| formula | symmetry | method | result |
|---|---|---|---|
| Ba3As2 | P-3m1, trigonal | r2SCAN+rVV10 shifted to the HSE06 gap | computed absorption onset energy minus bandgap 0.34 eV; direct absorption onset at α = 10 μm⁻¹ 1.78 eV; coefficient of direct absorption for 589 nm light 14 per μm; ideal solar cell efficiency η (thickness L = 0.5 μm, direct absorption) 18.5 % |
| GeSeBr | C2/m | r2SCAN+rVV10 shifted to the HSE06 gap | computed absorption onset energy minus bandgap 0.08 eV; direct absorption onset at α = 10 μm⁻¹ 3.17 eV; coefficient of direct absorption for 589 nm light 0.00 per μm; ideal solar cell efficiency η (thickness L = 0.5 μm, direct absorption) 14.9 % |
| AuAs4 | P2_1/c, monoclinic | r²SCAN | average Bader charge of Au -0.16 e; average Bader charge of As 0.04 e |
| Ti2PdPtCu2Al2 | P-4m2, tetragonal | r²SCAN | average imaginary part of the interband relative permittivity (800–2500 nm) 29 |